As$_{4}$Sb$_{2}$STe$_{8}$ (space group C2/m, No. 12) by rVV10 → formation energy -0.04 eV/atom
BeHg$_{3}$Zn$_{2}$Se$_{6}$ (space group Cm, No. 8) by r2SCAN → formation energy -0.49 eV/atom
HfMoTiO$_{6}$ (space group P3m1, No. 156) by LDA → formation energy -3.03 eV/atom
In4TeSeS2 (space group P3m1) by MACE-MPA-0+D3(BJ) (machine-learned potential) → formation energy -0.47 eV/atom